DFT results

- HfCl4 on an a-HfO2 surface with an OH density of 6.7 nm⁻², not dissociated, surface concentration 0.84E14 cm-2: r²SCAN+rVV10 (remark: one small patch, and a learned potential made the glass) adsorption-induced deformation energy of the surface 1.55 eV, energy cost of distorting the adsorbate from its free geometry to its adsorbed geometry 1.54 eV, adsorbate-surface interaction energy E_int at the adsorbed geometry -5.94 eV, non-local van der Waals contribution to the adsorption energy -0.52 eV, ΔZPVE upon adsorption 0.02 eV, highest harmonic ν̃ of the adsorbate 348 cm^-1
- HfCp(NMe2)3 adsorbed on Si(110), with one H on each top Si atom, not dissociated, surface concentration 0.80E14 cm-2: r²SCAN+rVV10 adsorption-induced deformation energy of the surface 0.01 eV, energy cost of distorting the adsorbate from its free geometry to its adsorbed geometry 0.04 eV, adsorbate-surface interaction energy E_int at the adsorbed geometry -0.62 eV, non-local van der Waals contribution to the adsorption energy -0.50 eV
- Hf(NEtMe)4 adsorbed on amorphous Al2O3 with 7.2 F per nm², not dissociated, surface concentration 0.45E14 cm-2: r²SCAN+rVV10 (remark: one small patch, and a learned potential made the glass; the surface is metastable, as it has a lower form; a bond of the surface opens) adsorption-induced deformation energy of the surface 2.84 eV, energy cost of distorting the adsorbate from its free geometry to its adsorbed geometry 1.94 eV, adsorbate-surface interaction energy E_int at the adsorbed geometry -7.57 eV, non-local van der Waals contribution to the adsorption energy -0.89 eV
- adsorbed SbBr3 on alpha-cristobalite SiO2(101), 4.9 single SiOH/nm², not dissociated, surface concentration 0.61E14 cm-2: r²SCAN+rVV10 adsorption-induced deformation energy of the surface 0.25 eV, energy cost of distorting the adsorbate from its free geometry to its adsorbed geometry 0.05 eV, adsorbate-surface interaction energy E_int at the adsorbed geometry -1.00 eV, non-local van der Waals contribution to the adsorption energy -0.31 eV, ΔZPVE upon adsorption 0.01 eV, highest harmonic ν̃ of the adsorbate 245 cm^-1
- EtCOOH adsorbed on Ru(0001), with a quarter layer of O in hcp hollows (2×2), not dissociated, surface concentration 0.99E14 cm-2: r²SCAN+rVV10 adsorption-induced deformation energy of the surface 0.05 eV, energy cost of distorting the adsorbate from its free geometry to its adsorbed geometry 0.16 eV, adsorbate-surface interaction energy E_int at the adsorbed geometry -1.69 eV, non-local van der Waals contribution to the adsorption energy -0.39 eV
- H2O on beta-Si3N4 (0001) having 6.0 OH/nm² plus 6.0 NH/nm², not dissociated, surface concentration 0.67E14 cm-2: r²SCAN+rVV10 (remark: the surface is metastable, as it has a lower form) adsorption-induced deformation energy of the surface 0.32 eV, energy cost of distorting the adsorbate from its free geometry to its adsorbed geometry 0.02 eV, adsorbate-surface interaction energy E_int at the adsorbed geometry -0.97 eV, non-local van der Waals contribution to the adsorption energy -0.09 eV, ΔZPVE upon adsorption 0.11 eV, highest harmonic ν̃ of the adsorbate 3849 cm^-1